DFT results

Fe1 Pd1 Pt1 Ta1 (space group I$\bar{4}$m2, No. 119)
functional: rVV10+SOC
density of states within about 0.2 eV of the Fermi level: 1.069 states/eV per atom
largest spin moment on one atom: 2.029 μB
largest orbital moment on one atom, in size: 0.081 μB

Ag1 Cu1 O2 (space group Pmmm, No. 47)
functional: PBEsol+DMFT
largest lasting moment of a d shell in the paramagnet: 0.376 μB
largest instantaneous moment of a d shell: 0.843 μB
mass enhancement of the quasiparticles: 1.900